First-principles data

transition-state theory on rev-vdW-DF2//r2SCAN+rVV10 run on clean TiN (100) facet, reaction [C5H7O2]* + Mo(C6H6)2 → [C5H7O2]Mo(C6H6)* + C6H6 at a full inhibitor layer of acetylacetone (enol) (bound by Hacac → C5H7O2* + ½ H2; 3.4 per nm²), less one molecule per cell,, in-plane cell area 1.78 nm², pressure of the gas 10 Pa (remark: not checked against measurements; from a constrained structure, not a true saddle; the top may be a constrained point on the way into the layer; with estimated vibrations) finished: log10 of the rate constant of the reverse reaction in s⁻¹ at 250 °C = 3.7
transition-state theory on optB88-vdW//r2SCAN+rVV10 run on clean (110) facet of W, reaction W(CO)6 → W(CO)5* + CO*, in-plane cell area 1.13 nm², pressure of the gas 10 Pa (remark: r2SCAN+rVV10 missed its lab check on sticking probabilities; a lower path may exist; other bonds change too) finished: log10 of the rate constant of the reverse reaction in s⁻¹ at 250 °C = 5.8, log10 of the reactive sticking probability at 250 °C = 0.0
transition-state theory on optB88-vdW//r2SCAN+rVV10 run on amorphous HfO2 with 6.7 OH per nm², reaction [C4H9S]* + MoCl5 → Cl* + [C4H9S]MoCl4 at a full inhibitor layer of butanethiol (bound by BuSH + OH* → C4H9S* + H2O; 3.3 per nm²), 1.19 nm² cell, gas at 10 Pa (remark: not checked against measurements; an unconfirmed saddle; in the adsorbed product the ligand only bridges to the surface; one patch of a glass that a learned potential made; with estimated vibrations) finished: log10 of the rate constant of the reverse reaction in s⁻¹ at 400 °C = 8.4
transition-state theory on r2SCAN+rVV10 run on clean (0001) facet of Ru, reaction MoCl5 → MoCl4* + Cl* at a full inhibitor layer of aniline (bound by aniline → C6H6N* + ½ H2; 1.9 per nm²), in-plane cell area 1.57 nm², pressure of the gas 10 Pa (remark: not checked against measurements; an unconfirmed saddle; other bonds change too; the inhibitors move aside, over an unknown barrier; with estimated vibrations) finished: log10 of the rate constant of the reverse reaction in s⁻¹ at 400 °C = 7.3
transition-state theory on r2SCAN+rVV10 run on bare Mo(110), reaction C5H9O* → C4H9* + CO* at a full inhibitor layer of pivalic acid (bound by tBuCOOH → C5H9O* + O* + ½ H2; 2.6 per nm²), 1.54 nm² cell (remark: this method missed its lab check on layers' densities and losses; the products may lie far above their lowest places) finished: log10 of the rate constant of the reverse reaction in s⁻¹ at 250 °C = 12.9